{"formula": "InGaZnO4", "sg": "P2/m", "case": "silicon–fluorine complex (Si(Ga)–F(i)), Ga and Zn ordered in rows, charge +1, spin 1/2, about C1 symmetry", "xc": "HSE06", "remark": "a lower, rearranged state exists", "net spin on all the F atoms [electrons]": 0.03, "net spin on all the Ga atoms [electrons]": -0.01, "net spin on all the In atoms [electrons]": 0.00, "net spin on all the O atoms [electrons]": 0.97, "net spin on all the Si atoms [electrons]": 0.00, "net spin on all the Zn atoms [electrons]": 0.01}